DFT results

[HSE] intermetallic BaSrZn₂ in R3m, neutral Zn vacancy (site 2 of 2), 28-atom supercell: N(E) within ~0.4 eV of EF = 0.811 states/eV per atom